Simulation summary

Crystal & Space group & Case & Functional & Remark & Result \\
\hline
TlCoCl3 & P63/mmc & - & DFT (PBEsol) & - & lowest zone-center optical phonon frequency (negative if imaginary) -138.0 cm-1 \\
Fe$_2$O$_5$Sr$_3$ & No. 71 & - & DFT (PBEsol) & doubtful & lowest zone-center optical phonon frequency (negative if imaginary) 94.63 cm-1 \\
CuMg$_2$Sc$_2$ & No. 139 & - & SevenNet-0 (machine-learned potential) & - & lowest zone-center optical phonon frequency (negative if imaginary) 94.61 cm-1 \\
Au$_3$BaSi & No. 160 & - & HSE06 hybrid DFT & - & lowest zone-center optical phonon frequency (negative if imaginary) 34.86 cm-1 \\
Ba2BiSbO6 & R-3 & at 2 GPa & r2SCAN meta-GGA & - & lowest zone-center optical phonon frequency (negative if imaginary) 25.97 cm-1; mean electronic dielectric constant ε$_∞$ 4.882; polarization-averaged long-wavelength refractive index 2.210; birefringence (n$_e$ − n$_o$) -0.033 \\
BiIPb$_2$ & No. 166 & - & PET-OMAD-S (machine-learned potential) & - & lowest zone-center optical phonon frequency (negative if imaginary) 37.84 cm-1 \\
Ga$_2$Se$_2$Te & No. 109 & under biaxial strain of -1.5% in the (110) plane & HSE06 hybrid DFT & - & lowest zone-center optical phonon frequency (negative if imaginary) 43.07 cm-1 \\
CaGeTe2 & R-3m & - & DFT (PBEsol) & - & lowest zone-center optical phonon frequency (negative if imaginary) 76.58 cm-1; mean electronic dielectric constant ε$_∞$ 13.71; polarization-averaged long-wavelength refractive index 3.702 \\
scheelite-type GeO$_4$Zr & - & - & DFT (PBEsol) & - & lowest zone-center optical phonon frequency (negative if imaginary) 159.3 cm-1; Tr(κ$_L$)/3 at 300 K 11.34 W/m-K; lattice thermal conductivity perpendicular to the c axis at 300 K 12.68 W/m-K; c-axis phonon thermal conductivity κ$_{ph}$ at T = 300 K 8.672 W/m-K; isotropic average of the lattice thermal conductivity tensor at 300 K in the absence of isotopic disorder 11.55 W/m-K \\
PdYZn$_4$ & No. 160 & - & DFT (PBEsol) & - & lowest zone-center optical phonon frequency (negative if imaginary) 74.38 cm-1 \\
Se$_6$Ti$_2$Zr & No. 164 & - & rVV10 & - & lowest zone-center optical phonon frequency (negative if imaginary) 23.62 cm-1 \\
L12 CrPt$_3$ & No. 221 & - & MACE-MPA-0 (machine-learned potential) & - & lowest zone-center optical phonon frequency (negative if imaginary) 115.0 cm-1 \\
Cl$_6$CsNa$_2$Rh & No. 148 & at a pressure of 6 GPa & HSE06 hybrid DFT & - & lowest zone-center optical phonon frequency (negative if imaginary) 58.57 cm-1 \\
Al$_5$N$_2$P$_2$Sb & No. 160 & +2.25% axial strain along [11$\bar{2}$0] at fixed cross-section & r2SCAN meta-GGA & - & lowest zone-center optical phonon frequency (negative if imaginary) 53.20 cm-1 \\
CoHfNiZr & No. 38 & under biaxial strain of -2% in the (001) plane & DFT (PBEsol) & - & lowest zone-center optical phonon frequency (negative if imaginary) 107.9 cm-1 \\
LaSn$_2$Zn & No. 129 & - & r2SCAN meta-GGA & - & lowest zone-center optical phonon frequency (negative if imaginary) 49.42 cm-1 \\